Simulation summary

Compound & System & Functional & Remark & Stable charge with the Fermi level at the VBM of GaN [e] & Stable charge with the Fermi level at the CBM of GaN [e] \\
\hline
an N dangling bond (backed by two Si and one Ga) near the interface of Si3N4 on the polar faces of GaN & 1.3 Å into the amorphous Si3N4 from interface 1, the Ga face, (0001), of GaN against Si3N4 & DFT-r2SCAN & one site in one model; shallow levels aren't counted; the carrier is trapped on other atoms nearby & 1 & -1 \\
N on O's site near the interface of SiO2 on the polar faces of GaN & 2.6 Å into the amorphous SiO2 from interface 2, the N face, (000-1), of GaN against SiO2, at a site bonded to 2 Si & DFT-HSE06 & one site in one model; shallow levels aren't counted; includes a wider rearrangement of the stack; a more oxidized form may be more stable & 3 & -1 \\